Computed values

According to r2SCAN+rVV10, Sc-substituted polar orthorhombic ZrO₂ with Sc on 6.25% of cation sites and 1.56% of the O sites vacant to compensate it ((111)-oriented film at -3% biaxial strain, single Zr₃₀Sc₂O₆₃ special quasirandom structure, lowest unconstrained polarization-switching path found for 32 formula units) has a volume per cation site (at the transition state) of 33.04 Å³ and a computed band gap (at the transition state) of 4.11 eV.
At the r2SCAN+rVV10 level, Y–Sc co-doped polar o-phase HfO₂ (Pca2_1) with Y on 6.25% and Sc on 6.25% of cation sites, compensated by vacancies on 3.12% of O sites (fully relaxed, one Hf₂₈Y₂Sc₂O₆₂ SQS, uniform shift-across (SA) switching path through Pbcm, O passing through the cation planes) shows a volume per cation site (at the transition state) of 32.85 Å³ and a computed band gap (at the transition state) of 3.83 eV.
According to r2SCAN+rVV10, ZrO₂ in the tetragonal P42/nmc structure with Ga replacing 6.25% of the cations, charge-balanced by vacancies on 1.56% of the O sites (zero external stress, random alloy modelled by one Zr₃₀Ga₂O₆₃ SQS) has a volume per cation site of 33.35 Å³.
At the r2SCAN+rVV10 level, calcium- and hafnium-codoped wurtzite GaN, with 16.7% and 16.7% of cation sites occupied, respectively ((0001) thin film under -2% biaxial strain, one quasirandom Ga₃₂Ca₈Hf₈N₄₈ supercell) shows a volume per cation site of 25.12 Å³, a c/a ratio of 1.643, a mean internal parameter u of 0.3770 and a mean in-plane stress (positive if tensile) of -5.4 GPa.
At the r2SCAN+rVV10 level, Hf₀.₅Zr₀.₅O₂ in the tetragonal P42/nmc structure with Ca replacing 3.12% of the cations, charge-balanced by vacancies on 1.56% of the O sites (epitaxially strained to the (111) plane of the polar phase at +2% biaxial strain, in its own lowest-energy orientation, single Zr₁₆Hf₁₅CaO₆₃ SQS) (remark: the tetragonal cell is distorted, and is tetragonal only on average) shows a volume per cation site of 33.90 Å³ and a mean in-plane stress (positive if tensile) of 2.1 GPa.
According to r2SCAN+rVV10, hexagonal wurtzite GaN with a cation-site Be fraction of 4.17% and an anion-site O fraction of 4.17% (0 GPa, one Ga₄₆Be₂N₄₆O₂ quasirandom supercell, spatially uniform +P to −P switching through P6_3/mmc) has a volume per cation site (at the transition state) of 22.05 Å³, a c/a ratio (at the transition state) of 1.446 and a computed band gap (at the transition state) of 1.91 eV.
According to r2SCAN+rVV10, Ga-substituted polar orthorhombic Hf₀.₅Zr₀.₅O₂ with Ga on 6.25% of cation sites and 1.56% of the O sites vacant to compensate it ((111) layer under equibiaxial strain of +1%, one Hf₁₅Zr₁₅Ga₂O₆₃ special quasi-random cell, domain-wall-free polarization reversal through the tetragonal phase) (remark: the tetragonal structure is distorted) has a volume per cation site (at the transition state) of 33.80 Å³ and a computed band gap (at the transition state) of 4.03 eV.
At the r2SCAN+rVV10 level, Y-substituted polar orthorhombic Hf₀.₅Zr₀.₅O₂ with Y on 6.25% of cation sites and 1.56% of the O sites vacant to compensate it (epitaxially strained to the (001) plane of the polar phase at +1% biaxial strain, in its own lowest-energy orientation, single Hf₁₅Zr₁₅Y₂O₆₃ SQS) shows a volume per cation site of 34.13 Å³ and a mean in-plane stress (positive if tensile) of 2.4 GPa.
According to r2SCAN+rVV10, Hf₀.₅Zr₀.₅O₂ in the tetragonal P42/nmc structure with Ca replacing 6.25% of the cations, charge-balanced by vacancies on 3.12% of the O sites (epitaxially strained to the (111) plane of the polar phase at +2% biaxial strain, in its own lowest-energy orientation, single Hf₁₅Zr₁₅Ca₂O₆₂ SQS) (remark: the tetragonal cell is distorted, and is tetragonal only on average) has a volume per cation site of 34.09 Å³ and a mean in-plane stress (positive if tensile) of 3.8 GPa.
At the r2SCAN+rVV10 level, sodium- and gallium-codoped wurtzite ZnO, with 25% and 25% of cation sites occupied, respectively (0 GPa, one Zn₂₄Na₁₂Ga₁₂O₄₈ quasirandom supercell, spatially uniform +P to −P switching through P6_3/mmc) shows a volume per cation site (at the transition state) of 23.36 Å³, a c/a ratio (at the transition state) of 1.270 and a computed band gap (at the transition state) of 0.81 eV.
At the r2SCAN+rVV10 level, Hf₀.₅Zr₀.₅O₂ + 9.38 at.% Ca (cation basis), orthorhombic Pbca, antipolar, with 4.69% of O sites empty to balance the dopant charge (zero external stress, random alloy modelled by one Zr₁₅Hf₁₄Ca₃O₆₁ SQS) shows a volume per cation site of 33.79 Å³.
According to r2SCAN+rVV10, w-Al₀.₆₇Sc₀.₃₃N with 6.25% Hf and 2.08% compensating vacancies on the cation sublattice (zero external stress, random alloy modelled by one Al₂₈Sc₁₆Hf₃N₄₈ SQS) has a volume per cation site of 23.47 Å³, a c/a ratio of 1.495 and a mean internal parameter u of 0.4051.
According to r2SCAN+rVV10, antipolar orthorhombic (Pbca) Hf0.5Zr0.5O2 with Pb on 9.38% of the cation sites and compensating vacancies on 4.69% of the O sites (stress-free, one quasi-random Zr15Hf14Pb3O61 cell) has a volume per cation site of 33.88 Å³.
At the r2SCAN+rVV10 level, Er-substituted polar orthorhombic HfO₂ with Er on 6.25% of cation sites and 1.56% of the O sites vacant to compensate it ((111) thin film under 0% biaxial strain, one quasirandom Hf₃₀Er₂O₆₃ supercell) shows a volume per cation site of 33.47 Å³, a mean polar displacement of the anions from their fluorite sites of 0.273 Å and a mean in-plane stress (positive if tensile) of 0.2 GPa.
At the r2SCAN+rVV10 level, Hf₀.₅Zr₀.₅O₂ + 6.25 at.% Al (cation basis), orthorhombic Pbca, antipolar, with 1.56% of O sites empty to balance the dopant charge (epitaxially strained to the (001) plane of the polar phase at +3% biaxial strain, in its own lowest-energy orientation, single Hf₁₅Zr₁₅Al₂O₆₃ SQS) shows a volume per cation site of 34.01 Å³ and a mean in-plane stress (positive if tensile) of 11.0 GPa.
According to r2SCAN+rVV10, HfO₂ in the tetragonal P42/nmc structure with Sm replacing 12.5% of the cations, charge-balanced by vacancies on 3.12% of the O sites (zero external stress, random alloy modelled by one Hf₂₈Sm₄O₆₂ SQS) (remark: the tetragonal cell is distorted, and is tetragonal only on average; nearer to cubic than to tetragonal) has a volume per cation site of 33.71 Å³.
At the r2SCAN+rVV10 level, Gd-substituted polar orthorhombic ZrO₂ with Gd on 6.25% of cation sites and 1.56% of the O sites vacant to compensate it ((001) layer under equibiaxial strain of +3%, one Zr₃₀Gd₂O₆₃ special quasi-random cell, domain-wall-free polarization reversal through the tetragonal phase) (remark: the tetragonal structure is no minimum here, so the path may pass by others; 4f levels left out) shows a volume per cation site (at the transition state) of 36.00 Å³ and a computed band gap (at the transition state) of 3.92 eV.
According to r2SCAN+rVV10, wurtzite AlN doped with 16.7% Lu on the cation sites ((0001)-oriented film at -1% biaxial strain, single Al₄₀Lu₈N₄₈ special quasirandom structure, lowest unconstrained polarization-switching path found for 48 formula units) has a volume per cation site (at the transition state) of 22.77 Å³, a c/a ratio (at the transition state) of 1.643 and a computed band gap (at the transition state) of 3.60 eV.
At the r2SCAN+rVV10 level, Gd–Ce co-doped polar o-phase ZrO₂ (Pca2_1) with Gd on 6.25% and Ce on 3.12% of cation sites, compensated by vacancies on 1.56% of O sites (zero external stress, random alloy modelled by one Zr₂₉Gd₂CeO₆₃ SQS) shows a volume per cation site of 34.55 Å³ and a mean polar displacement of the anions from their fluorite sites of 0.258 Å.
According to r2SCAN+rVV10, nonpolar layered hexagonal ZnO with its layers kept flat and 50% of its cation sites taken by Mg in unbroken chains along c (fully relaxed Zn₂₄Mg₂₄O₄₈ supercell) has a volume per cation site of 22.12 Å³ and a c/a ratio of 1.234.
According to r2SCAN+rVV10, ferroelectric orthorhombic (Pca2_1) HfO₂ with 1.56% uncompensated oxygen vacancies (per O site) (epitaxial (001) film, in-plane biaxial strain of -2%, Hf₃₂O₆₃ supercell) has a volume per cation site of 32.15 Å³, a mean polar displacement of the anions from their fluorite sites of 0.306 Å and a mean in-plane stress (positive if tensile) of -10.5 GPa.
At the r2SCAN+rVV10 level, wurtzite GaN doped with 16.7% Y on the cation sites ((0001)-oriented film at +3% biaxial strain, single Ga₄₀Y₈N₄₈ special quasirandom structure, lowest unconstrained polarization-switching path found for 48 formula units) shows a volume per cation site (at the transition state) of 25.65 Å³, a c/a ratio (at the transition state) of 1.530 and a computed band gap (at the transition state) of 1.72 eV.
At the r2SCAN+rVV10 level, wurtzite Al0.67Sc0.33N with Gd on 2.08% of the cation sites (stress-free, one quasi-random Al31Sc16GdN48 cell, lowest unconstrained path found for polarization reversal in 48 formula units) (remark: 4f levels left out) shows a volume per cation site (at the transition state) of 23.63 Å³, a c/a ratio (at the transition state) of 1.526 and a computed band gap (at the transition state) of 3.07 eV.
At the r2SCAN+rVV10 level, planar-constrained hexagonal h-AlN with 8.33% of the cations replaced by La (lattice-matched in plane to wurtzite (0001), biaxially strained by 0%, one SQS supercell (Al₄₄La₄N₄₈)) shows a volume per cation site of 20.82 Å³, a c/a ratio of 1.496 and a mean in-plane stress (positive if tensile) of -24.0 GPa.